Calculated properties

Q: What does DFT-HSE06 give for the (001) surface of Pd4Cu3In2 in C2/m (15.9 Å film)?
A: The E_vac − E_F is 4.3 eV.

Task: estimate the r²SCAN+rVV10 result for the (100) surface plane of SrNi2Ga2 in I4/mmm (12.4 Å film).
Answer: E_vac − E_F 3.8 eV

Task: estimate the HISS result for the (101) surface plane of YGa6 in P4/nbm (11.6 Å film).
Answer: E_vac − E_F 4.1 eV

Q: What does DFT-PBEsol give for a (010) film of YPt2In (about 9 Å thick (on the ordered crystal's own axes))?
A: The E_vac − E_F is 4.2 eV.

Task: estimate the HSE06+D3(BJ) result for a two-dimensional crystal of GeSeTe in Pmm2 (5 layers) (remark: doubtful).
Answer: E_vac − E_F 4.6 eV

Q: What does BLYP give for the (110) surface plane of RhNiZn2 in Fm-3m (4.1 Å film)?
A: The E_vac − E_F is 3.8 eV.

Q: What does DFT-HSE06 give for the (10-10) surface plane of NiAl5 in P-3m1 (7.3 Å film)?
A: The E_vac − E_F is 4.3 eV.

Task: estimate the HISS result for the (110) surface plane of MgPtPdAl in F-43m (4.4 Å film).
Answer: E_vac − E_F 4.3 eV

Task: estimate the N12 result for the (010) surface of Fe5Si in Cmmm (11.8 Å film).
Answer: E_vac − E_F 4.8 eV

Task: estimate the DFT-PBEsol result for the (11-20) surface plane of La2PdAgGe2 in P-6m2 (11.0 Å film).
Answer: E_vac − E_F 3.9 eV

Task: estimate the SG4 result for the (110) surface plane of Y2PtAl in P4/mmm (7.5 Å film).
Answer: E_vac − E_F 3.5 eV

Q: What does DFT-HSE06 give for the (010) surface plane of Sr3Mg2Au3Sn in Amm2 (13.5 Å film)?
A: The E_vac − E_F is 2.8 eV.